Calculated properties

| Crystal | Symmetry | System | Theory | Remark | Electronic DOS in a window of about ±0.4 eV centered on the Fermi energy [states/eV per atom] |
|---|---|---|---|---|---|
| GaCu₄Pd₇ | P3̄m1 | Pt atom occupying a Pd lattice site (next to 6 Cu and 8 Pd), 1 in 21 | GAM | doubtful: the average over energy may be far from the value at the Fermi level itself, and can even change the other way | 0.555 |
| Pd₉SrBa₂ | C2/m | neutral Ba-site vacancy, 36-atom cell | HISS | doubtful: the average over energy may be far from the value at the Fermi level itself, and can even change the other way | 0.581 |
| Ag | Fm-3m | Ir substituting for Ag, 1 in 27 | DFT-r2SCAN | doubtful | 0.252 |
| RhVTa₂ | P4₂/mmc | W atom occupying a Ta lattice site, 1 in 16 | DFT-PBEsol | - | 0.916 |